hexagonal Al1 Fe3 Y2 (P6_3/mmc) was studied in DFT-PBEsol, where its density of states within about 0.4 eV of the Fermi energy equals 0.987 states/eV per atom, its near-E_F spin polarization equals -28.63 % and its maximum atom-resolved spin moment equals 1.597 Bohr magnetons. Ta at the W position (Ta_W) in hexagonal Mo1 Te8 Ti2 W1 (P-6m2) (1 of 4 replaced) was studied in rVV10, where its density of states within about 0.4 eV of the Fermi energy equals 0.512 states/eV per atom. W substituting for Ta in TaPtZn2 (P4mm) (1 in 8) was studied in DFT-PBEsol, where its density of states within about 0.4 eV of the Fermi energy equals 0.336 states/eV per atom. Within DFT-PBEsol, a neutral N interstitial in YNi4Zn8 (C2/m) (26-atom cell) is found to have a density of states within about 0.4 eV of the Fermi energy of 0.439 states/eV per atom. Within HSEsol, trigonal Ti3 Zn8 Zr1 (P3m1) is found to have a density of states within about 0.4 eV of the Fermi energy of 0.348 states/eV per atom, a near-E_F spin polarization of -9.64 % and a maximum atom-resolved spin moment of 1.523 Bohr magnetons. Within DFT-HSE06, a neutral vanadium-on-Rh antisite defect in rhombohedral Hf2 Rh1 V3 (R-3m) (24-atom supercell) is found to have a density of states within about 0.4 eV of the Fermi energy of 0.925 states/eV per atom. Ag at the vanadium position (Ag_V) in trigonal C1 V2 (P-3m1) (1 of 18 replaced) was studied in DFT-PBEsol, where its density of states within about 0.4 eV of the Fermi energy equals 0.601 states/eV per atom. S at the N position (S_N) (site 1 of 3) in orthorhombic N8 Ti7 Zr1 (Cmmm) (1 of 16 replaced) was studied in HISS, where its density of states within about 0.4 eV of the Fermi energy equals 0.309 states/eV per atom. Neutral N at an interstitial site (N_i) in tetragonal Ca1 Sr3 Zn2 (P4/mmm) (24-atom supercell) was studied in BLYP, where its density of states within about 0.4 eV of the Fermi energy equals 0.708 states/eV per atom. Ta substituting for Ca (next to 12 Al, 3 Ca and 1 La) in Ca3LaAl8 (R3m) (16.7% Ta) was studied in DFT-r2SCAN, where its density of states within about 0.4 eV of the Fermi energy equals 0.468 states/eV per atom. Within r2SCAN+SOC, Sc at the Ni position (Sc_Ni) in trigonal In3 Ni2 (P-3m1) (doped with 8.33% scandium) is found to have a density of states within about 0.4 eV of the Fermi energy of 0.356 states/eV per atom. A neutral O interstitial in Ba5InGa2 (I4/mcm) (32-atom cell) was studied in r2SCAN+SOC, where its density of states within about 0.4 eV of the Fermi energy equals 0.933 states/eV per atom. orthorhombic Ir2 Nb3 Ta4 W1 (Amm2) was studied in r2SCAN+rVV10+SOC, where its density of states within about 0.4 eV of the Fermi energy equals 0.592 states/eV per atom. rhombohedral Nb2GaC (niobium gallium carbide) (R-3m) was studied in DFT-PBEsol, where its density of states within about 0.4 eV of the Fermi energy equals 0.461 states/eV per atom. I substituting for Se (site 1 of 2) in Pd5Se4 (P21/c) (1 in 16) was studied in GAM, where its density of states within about 0.4 eV of the Fermi energy equals 0.491 states/eV per atom. Within DFT (LDA), Ti4Mo (P-1) is found to have a density of states within about 0.4 eV of the Fermi energy of 1.445 states/eV per atom. tetragonal Al2 Ir1 Ta1 (P4/mmm) was studied in DFT-HSE06, where its density of states within about 0.4 eV of the Fermi energy equals 0.195 states/eV per atom. Within HSE12, a neutral Mo-on-Ag antisite defect (Mo_Ag) in orthorhombic Ag1 Mo5 Nb1 Pt1 (Pmm2) (32-atom supercell) is found to have a density of states within about 0.4 eV of the Fermi energy of 0.663 states/eV per atom. A neutral Zr interstitial (Zr_i) in tetragonal Ge1 La1 Zr1 (P4/nmm) (24-atom supercell) was studied in r2SCAN+D3(BJ)+SOC, where its density of states within about 0.4 eV of the Fermi energy equals 0.903 states/eV per atom. Vanadium at the Fe position in L12 FePd3 (1 of 8 replaced) was studied in DFT-r2SCAN, where its density of states within about 0.4 eV of the Fermi energy equals 0.713 states/eV per atom, its near-E_F spin polarization equals -28.03 % and its maximum atom-resolved spin moment equals 3.624 Bohr magnetons. Pb at the W position (Pb_W) in tetragonal WGe2 (tungsten digermanide) (I4/mmm) (doped with 20% lead) was studied in r2SCAN+SOC, where its density of states within about 0.4 eV of the Fermi energy equals 0.359 states/eV per atom. Within DFT (LDA), Pt substituting for Cu (next to 4 Al, 1 Cu and 3 Ni) in Ni3Cu3Al2 (R3m) (1 in 12) is found to have a density of states within about 0.4 eV of the Fermi energy of 0.539 states/eV per atom. orthorhombic In1 Mg1 O4 V1 (Imma) was studied in PBEsol+SOC, where its density of states within about 0.4 eV of the Fermi energy equals 0.417 states/eV per atom, its maximum atom-resolved spin moment equals 1.821 Bohr magnetons and its largest absolute orbital contribution to an atom's magnetic moment equals 0.067 Bohr magnetons. Within DFT-PBEsol, trigonal Co1 Ir1 O6 Pb1 (P312) is found to have a density of states within about 0.4 eV of the Fermi energy of 0.666 states/eV per atom.